{"compound": "clean Ru(0001)", "system": "tetrakis(dimethylamido)hafnium adsorbed on a full inhibitor layer of diethyl sulfide (bound by Et2S → C2H5S* + C2H5*; 2.5 per nm²), 1.57 nm² cell, gas at 10 Pa", "method": "transition-state theory on r²SCAN+rVV10", "remark": "not checked against measurements; with estimated vibrations", "log10 of the equilibrium fractional coverage by the intact molecule at 250 °C, ignoring reactions": -7.5}
{"compound": "bare W(110)", "system": "H2 adsorbed on a full inhibitor layer of bis(dimethylamino)dimethylsilane (bound by SiMe2(NMe2)2 → SiC4H12N* + C2H6N*; 1.3 per nm²), 1.48 nm² cell, gas at 10 Pa", "method": "transition-state theory on optB88-vdW//r²SCAN+rVV10", "remark": "r2SCAN+rVV10 missed its lab check on layers' densities and losses", "log10 of the equilibrium fractional coverage by the intact molecule at 250 °C, ignoring reactions": -6.7}
{"compound": "amorphous SiO2 surface bearing 4.1 OH groups per nm²", "system": "tetrakis(ethylmethylamido)hafnium adsorbed on a full inhibitor layer of acetic acid (bound by AcOH + OH* → C2H3O2* + H2O; 3.4 per nm²), 1.45 nm² cell, gas at 10 Pa", "method": "transition-state theory on ωB97M-V//r²SCAN+rVV10", "remark": "not checked against measurements; one patch of a glass that a learned potential made; the slab has a lower form; with estimated vibrations", "log10 of the equilibrium fractional coverage by the intact molecule at 250 °C, ignoring reactions": -11.4}
{"compound": "β-Si3N4(0001) with 6.0 OH and 6.0 NH per nm²", "system": "tetrakis(dimethylamido)hafnium adsorbed on a full inhibitor layer of (dimethylamino)trimethylsilane (bound by SiMe3(NMe2) + H* → SiC3H9* + C2H7N; 2.0 per nm²), less one molecule per cell,, 1.50 nm² cell, gas at 10 Pa", "method": "transition-state theory on r²SCAN+rVV10", "remark": "not checked against measurements; the slab has a lower form; with estimated vibrations", "log10 of the equilibrium fractional coverage by the intact molecule at 250 °C, ignoring reactions": -3.0}
{"compound": "clean TiN(100) surface", "system": "bis(ethylcyclopentadienyl)ruthenium adsorbed on a full inhibitor layer of acetylacetone (enol) (bound by Hacac → C5H7O2* + ½ H2; 3.4 per nm²), less one molecule per cell,, 1.78 nm² cell, gas at 10 Pa", "method": "transition-state theory on optB88-vdW//r²SCAN+rVV10", "remark": "not checked against measurements; its electronic state is in doubt; with estimated vibrations", "log10 of the equilibrium fractional coverage by the intact molecule at 250 °C, ignoring reactions": -7.6}